1. MnFeB3 (space group Cmcm), (001) surface, 8.8 Å film: r2SCAN net magnetic moment 0.83 μB/atom
2. VPt3 (space group P63/mmc), (0001) surface, 8.9 Å film: r2SCAN net magnetic moment 0.23 μB/atom
3. Co2PtNi2, (001)-oriented slab, about 8 Å thick ({110} on the underlying tetragonal axes): r2SCAN net magnetic moment 1.16 μB/atom
4. YFe4Ge2 (space group P42/mnm), (100) surface, 3.6 Å film: HSE06 net magnetic moment 1.57 μB/atom
5. orthorhombic strontium nickelate (SrNiO3) (space group Pnma), (001) facet, 8.0 Å film: HSE06 net magnetic moment 0.27 μB/atom
6. cubic Ti2CrIr (space group Fm-3m): WC net magnetic moment 0.14 μB/atom
7. MnRu5Al4 (space group P4/mmm), (110) surface, 8.4 Å film: PBEsol net magnetic moment 0.27 μB/atom
8. tetragonal WCoPt2 (space group I4/mmm), (100) facet, 7.5 Å film: r²SCAN+rVV10 net magnetic moment 0.38 μB/atom
9. orthorhombic TaRu3Co2Al4 (space group Amm2), (010) facet, 8.4 Å film: PBEsol net magnetic moment 0.02 μB/atom
10. Sc2Cr2CSi2 (space group C2/m), (100) surface, 4.2 Å film: r²SCAN+SOC net magnetic moment 0.94 μB/atom
11. tetragonal SrLaNiO4 (space group I4mm), (100) facet, 3.8 Å film: PBEsol net magnetic moment 0.14 μB/atom
12. orthorhombic PtCo5Al6 (space group Cmmm): PBEsol net magnetic moment 0.12 μB/atom